Computed values

Within r²SCAN+rVV10, LiSc3Te4 (I4/mmm) is found to have a total magnetic moment per atom of 0.00 μ_B/atom.